Computed values

## cubic TcTaLaO6 in F-43m, cubic
r2SCANh results
theoretical density: 7.07 g/cm^3
E_hull (compound itself excluded from the hull): 122 meV per atom

## triclinic WBaC2 in P1, triclinic
r2SCAN+rVV10 results
theoretical density: 7.48 g/cm^3
D(EF): 0.32 per eV per atom

## orthorhombic Cr2La2B3 in Pmma, orthorhombic
r2SCAN results
atomic volume: 19.0 Å3/atom

## trigonal MoHf2C3 in P-3m1, trigonal
r2SCAN results
bulk modulus K: 280 GPa